r²SCAN predicts that CsInMo2O8 in #164 has an electron density of states mass of 10 m_e, an effective density of conduction states at 300 K of 8.5e+20 per cm³, a distance to the next conduction band of 0.12 eV, a hole mass of 4.5 m_e, a hole density of states mass of 13 m_e and an effective density of valence states at 300 K of 1.2e+21 per cm³. r2SCAN+rVV10 gives PF5 (phosphorus pentafluoride) in #194 an electron density of states mass of 0.68 m_e, an effective density of conduction states at 300 K of 1.4e+19 per cm³, a distance to the next conduction band of 2.01 eV, a hole mass of 14 m_e, a hole density of states mass of 18 m_e and an effective density of valence states at 300 K of 1.9e+21 per cm³. r2SCAN+U+rVV10 predicts that BaMoCl6 in R-3 has an electron density of states mass of 0.85 m_e, an effective density of conduction states at 300 K of 2e+19 per cm³, a distance to the next conduction band of its spin of 2.64 eV, a distance to the conduction bottom of the other spin of 1.31 eV, a hole mass of 2.7 m_e and a hole density of states mass of 4.1 m_e. r2SCAN+rVV10 predicts that Fr3IF2 in #71 has an electron density of states mass of 0.33 m_e, an effective density of conduction states at 300 K of 4.8e+18 per cm³, a distance to the next conduction band of 1.14 eV, a hole mass of 2.6 m_e, a hole density of states mass of 4.8 m_e and an effective density of valence states at 300 K of 2.6e+20 per cm³. r2SCAN+U gives CdCoP2O7 in #1 an electron density of states mass of 25 m_e, an effective density of conduction states at 300 K of 3.1e+21 per cm³, a distance to the next conduction band of its spin of 0.03 eV, a hole mass of 11 m_e, a hole density of states mass of 12 m_e and an effective density of valence states at 300 K of 1.1e+21 per cm³. r2SCAN+rVV10 predicts that Na2LiHoCl6 in #146 has an electron density of states mass of 9.7 m_e, an effective density of conduction states at 300 K of 7.6e+20 per cm³, a distance to the next conduction band of 0.04 eV, a hole mass of 4.1 m_e, a hole density of states mass of 4.6 m_e and an effective density of valence states at 300 K of 2.5e+20 per cm³. r²SCAN predicts that LaZnInS3 in #62 has an electron density of states mass of 0.70 m_e, an effective density of conduction states at 300 K of 1.5e+19 per cm³, a distance to the next conduction band of 0.14 eV, a hole mass of 0.71 m_e, a hole density of states mass of 0.71 m_e and an effective density of valence states at 300 K of 1.5e+19 per cm³. r2SCAN+rVV10 predicts that Bi2CuUS6 in #146 has an electron density of states mass of 3.0 m_e, an effective density of conduction states at 300 K of 1.3e+20 per cm³, a distance to the next conduction band of its spin of 0.14 eV, a distance to the conduction bottom of the other spin of 0.43 eV, a hole mass of 3.1 m_e and a hole density of states mass of 7.2 m_e.